Calculated properties

crystal; symmetry; case; functional; lowest optical phonon frequency at Γ (imaginary shown as negative) [cm⁻¹]
Ru2Al3; No. 139; +2% uniaxial deformation along [100]; GGA-PBEsol; 141.3